With HISS + one-dimensional multiphonon theory with HSE06 coupling, we obtain for an Ir interstitial defect (Ir_i) in monoclinic hafnium(IV) oxide (P21/c, #14) (net spin 1 μB at charge 0 and 0 μB at charge -1, in a metastable form at charge -1) (remark: one charge is never the lowest (negative U); from an extrapolated curve; near or past the s-wave limit, so it only shows fast capture; such values missed their lab check badly, and real capture can be far faster) a direct nonradiative multiphonon electron capture cross section at T = 300 K, initial charge state 0 of 6.4e-14 cm².
With HSE06 + one-dimensional multiphonon theory, we obtain for substitutional Si on the N site (Si_N) in wurtzite gallium mononitride (net spin 2 μB at charge +1 and 1 μB at charge 0) (remark: one charge is never the lowest (negative U); the same atoms are lower as another defect; from an extrapolated curve; other routes probably dominate; such values missed their lab check badly, and real capture can be far faster) a direct nonradiative multiphonon electron capture cross section at T = 300 K, initial charge state +1 of 2e-24 cm², a direct nonradiative multiphonon electron capture cross section at T = 450 K, initial charge state +1 of 1.8e-23 cm², an electron capture coefficient Cn at 300 K by direct multiphonon capture, initial charge state +1 of 5.3e-17 cm³/s and an apparent activation energy for thermally activated electron capture, from σn(T) near 300 K, capture at charge +1 of 0.11 eV.
Calculations on a vacant C site (Va_C) in 4H-carborundum (P63mc, #186) (on the quasi-cubic site of C, net spin 0 μB at charge 0 and 1 μB at charge -1) with HSE06 + one-dimensional multiphonon theory (remark: one charge is never the lowest (negative U); the carrier changes its orbital on the way; from an extrapolated curve; such values missed their lab check badly, and real capture can be far faster) yield a direct nonradiative multiphonon electron capture cross section at T = 300 K, initial charge state 0 of 7.9e-17 cm², a direct nonradiative multiphonon electron capture cross section at T = 150 K, initial charge state 0 of 1.2e-16 cm², a direct nonradiative multiphonon electron capture cross section at T = 450 K, initial charge state 0 of 6e-17 cm², an electron capture coefficient Cn at 300 K by direct multiphonon capture, initial charge state 0 of 1.5e-09 cm³/s and an apparent activation energy for thermally activated electron capture, from σn(T) near 300 K, capture at charge 0 of -0.02 eV.
With HSE06 + one-dimensional multiphonon theory, we obtain for interstitial O in InGaZnO4 (P2/m) (with its cations ordered, net spin 1 μB at charge -1 and 0 μB at charge -2) (remark: one charge is never the lowest (negative U); such values missed their lab check badly, and real capture can be far faster) a direct nonradiative multiphonon electron capture cross section at T = 300 K, initial charge state -1 of 1.1e-18 cm², a direct nonradiative multiphonon electron capture cross section at T = 150 K, initial charge state -1 of 2.1e-20 cm², a direct nonradiative multiphonon electron capture cross section at T = 450 K, initial charge state -1 of 5.4e-18 cm², an electron capture coefficient Cn at 300 K by direct multiphonon capture, initial charge state -1 of 2.5e-11 cm³/s and an apparent activation energy for thermally activated electron capture, from σn(T) near 300 K, capture at charge -1 of 0.12 eV.
With DD-r2SCAN + one-dimensional multiphonon theory with HSE06 coupling, we obtain for substitutional Os on the Si site (Os_Si) in β-trisilicon tetranitride (net spin 1 μB at charge -3 and 2 μB at charge -4) (remark: one charge is never the lowest (negative U); the spin is unsure; an unsure charge correction; the repulsion is overstated; such values missed their lab check badly, and real capture can be far faster) a direct nonradiative multiphonon electron capture cross section at T = 300 K, initial charge state -3 of 2.5e-23 cm².
With HSE06 + one-dimensional multiphonon theory, we obtain for a vacancy of O in α-Al2O3 (R-3c) (net spin 0 μB at charge 0 and 1 μB at charge -1) (remark: one charge is never the lowest (negative U); from an extrapolated curve; such values missed their lab check badly, and real capture can be far faster) a direct nonradiative multiphonon electron capture cross section at T = 300 K, initial charge state 0 of 1.4e-21 cm², a direct nonradiative multiphonon electron capture cross section at T = 150 K, initial charge state 0 of 1.8e-24 cm², a direct nonradiative multiphonon electron capture cross section at T = 450 K, initial charge state 0 of 3e-20 cm², an electron capture coefficient Cn at 300 K by direct multiphonon capture, initial charge state 0 of 2.7e-14 cm³/s and an apparent activation energy for thermally activated electron capture, from σn(T) near 300 K, capture at charge 0 of 0.22 eV.
With HSE06 + one-dimensional multiphonon theory, we obtain for substitutional Ag (Ag_Ge) in diamond-cubic germanium (net spin 0 μB at charge +1 and 1 μB at charge 0) (remark: the spin is unsure; the carrier changes its orbital on the way; from an extrapolated curve; such values missed their lab check badly, and real capture can be far faster) a direct MPE hole capture cross section at 300 K (initial charge 0) of 5.6e-14 cm², a direct MPE hole capture cross section at 150 K (initial charge 0) of 7.8e-14 cm², a direct MPE hole capture cross section at 450 K (initial charge 0) of 4.3e-14 cm², a hole capture coefficient Cp at 300 K by direct multiphonon capture, initial charge state 0 of 1.1e-06 cm³/s and an activation energy of the hole capture cross section near 300 K for charge state 0 of -0.02 eV.
Calculations on substitutional C on the O site (C_O) in β-gallium sesquioxide (C2/m, #12) (on the O site with 3 Ga neighbours at a mean 1.91 Å, net spin 0 μB at charge +4 and 1 μB at charge +3, in a metastable form at charge +4) with r2SCAN + one-dimensional multiphonon theory with HSE06 coupling (remark: it has rearranged away from the named sites; one charge is never the lowest (negative U); an unsure charge correction; from an extrapolated curve; near or past the s-wave limit, so it only shows fast capture; such values missed their lab check badly, and real capture can be far faster) yield a direct nonradiative multiphonon electron capture cross section at T = 300 K, initial charge state +4 of 3.2e-13 cm².
Calculations on the Zn–O complex (Zn_Ga–O_P) in zinc blende gallium monophosphide (F-43m, #216) (net spin 1 μB at charge -1 and 0 μB at charge -2) with DD-r2SCAN + one-dimensional multiphonon theory with HSE06 coupling (remark: one charge is never the lowest (negative U); the pair isn't bound at some charges; one vibration describes it poorly; depends on where the coupling is taken; such values missed their lab check badly, and real capture can be far faster) yield a direct nonradiative multiphonon electron capture cross section at T = 300 K, initial charge state -1 of 4.1e-15 cm².
Calculations on substitutional Ti on the Ga site (Ti_Ga) in zinc blende gallium monoarsenide (net spin 1 μB at charge 0 and 2 μB at charge -1) with HISS + one-dimensional multiphonon theory with HSE06 coupling (remark: such values missed their lab check badly, and real capture can be far faster) yield a direct nonradiative multiphonon electron capture cross section at T = 300 K, initial charge state 0 of 3.8e-22 cm².
Calculations on substitutional Zr on the La site (Zr_La) in A-lanthanum sesquioxide (net spin 0 μB at charge +1 and 1 μB at charge 0, in a metastable form at charge +1) with HISS + one-dimensional multiphonon theory with HSE06 coupling (remark: from an extrapolated curve; near or past the s-wave limit, so it only shows fast capture; such values missed their lab check badly, and real capture can be far faster) yield a direct nonradiative multiphonon electron capture cross section at T = 300 K, initial charge state +1 of 1.4e-14 cm².
With HISS + one-dimensional multiphonon theory with HSE06 coupling, we obtain for substitutional Mn on the Hf site (Mn_Hf) in monoclinic HfZrO4 (hafnium zirconate) (Pc, #7) (net spin 4 μB at charge -1 and 5 μB at charge -2) (remark: such values missed their lab check badly, and real capture can be far faster) a direct nonradiative multiphonon electron capture cross section at T = 300 K, initial charge state -1 of 5.9e-22 cm².
Calculations on substitutional Ge on the Zr site (Ge_Zr) in m-zirconium(IV) oxide (net spin 1 μB at charge -1 and 0 μB at charge -2) with HSE06 + one-dimensional multiphonon theory (remark: one charge is never the lowest (negative U); the host also self-traps holes; other routes probably dominate; such values missed their lab check badly, and real capture can be far faster) yield a direct MPE hole capture cross section at 300 K (initial charge -2) of 1.6e-24 cm², a direct MPE hole capture cross section at 450 K (initial charge -2) of 2.6e-23 cm² and a hole capture coefficient Cp at 300 K by direct multiphonon capture, initial charge state -2 of 1e-17 cm³/s.
With HSE06 + one-dimensional multiphonon theory, we obtain for P on Si's site in HfSiO4 (I41/amd) (net spin 0 μB at charge +1 and 1 μB at charge 0) (remark: one charge is never the lowest (negative U); the carrier changes its orbital on the way; from an extrapolated curve; other routes probably dominate; such values missed their lab check badly, and real capture can be far faster) a direct nonradiative multiphonon electron capture cross section at T = 300 K, initial charge state +1 of 2.6e-20 cm², a direct nonradiative multiphonon electron capture cross section at T = 150 K, initial charge state +1 of 2.5e-24 cm², a direct nonradiative multiphonon electron capture cross section at T = 450 K, initial charge state +1 of 2.9e-18 cm², an electron capture coefficient Cn at 300 K by direct multiphonon capture, initial charge state +1 of 1.2e-13 cm³/s and an apparent activation energy for thermally activated electron capture, from σn(T) near 300 K, capture at charge +1 of 0.34 eV.
Calculations on a C interstitial defect (C_i) in 2H-aluminium nitride (net spin 0 μB at charge +4 and 1 μB at charge +3) with HSE06 + one-dimensional multiphonon theory (remark: one charge is never the lowest (negative U); the same atoms are lower as another defect; an unsure charge correction; the repulsion is overstated; such values missed their lab check badly, and real capture can be far faster) yield a direct MPE hole capture cross section at 300 K (initial charge +3) of 1.5e-23 cm², a direct MPE hole capture cross section at 450 K (initial charge +3) of 1.6e-22 cm², a hole capture coefficient Cp at 300 K by direct multiphonon capture, initial charge state +3 of 1.4e-16 cm³/s and an activation energy of the hole capture cross section near 300 K for charge state +3 of 0.16 eV.
Calculations on substitutional Pd on the Si site (Pd_Si) in zinc blende SiGe (an ordered alloy, net spin 1 μB at charge +1 and 0 μB at charge 0) with HISS + one-dimensional multiphonon theory with HSE06 coupling (remark: the same atoms are lower as another defect; the spin is unsure; a lower electronic state was found; the carrier changes its orbital on the way; from an extrapolated curve; near or past the s-wave limit, so it only shows fast capture; such values missed their lab check badly, and real capture can be far faster) yield a direct MPE hole capture cross section at 300 K (initial charge 0) of 1.4e-14 cm².
Calculations on Ga on Si's site in alpha-quartz SiO2 (P3221) (net spin 2 μB at charge +1 and 1 μB at charge 0, in a metastable form at charge 0) with r2SCAN + one-dimensional multiphonon theory with HSE06 coupling (remark: one charge would lose its carrier to a band; such values missed their lab check badly, and real capture can be far faster) yield a direct MPE hole capture cross section at 300 K (initial charge 0) of 1.7e-19 cm².
Calculations on substitutional Cu on the In site (Cu_In) in bixbyite diindium trioxide (on the In site with 6 O neighbours at a mean 2.19 Å, net spin 2 μB at charge 0 and 1 μB at charge -1, in a metastable form at charge 0) with HSE06 + one-dimensional multiphonon theory (remark: from an extrapolated curve; other routes probably dominate; such values missed their lab check badly, and real capture can be far faster) yield a direct nonradiative multiphonon electron capture cross section at T = 300 K, initial charge state 0 of 5.8e-17 cm², a direct nonradiative multiphonon electron capture cross section at T = 150 K, initial charge state 0 of 8.1e-17 cm², a direct nonradiative multiphonon electron capture cross section at T = 450 K, initial charge state 0 of 4.6e-17 cm², an electron capture coefficient Cn at 300 K by direct multiphonon capture, initial charge state 0 of 1.5e-09 cm³/s and an apparent activation energy for thermally activated electron capture, from σn(T) near 300 K, capture at charge 0 of -0.01 eV.